Formula & System & Theory & Mean electron effective mass [m_e] \\
\hline
cubic barium fluoride & under an applied pressure of 5 GPa & LDA (VWN) & 0.47 \\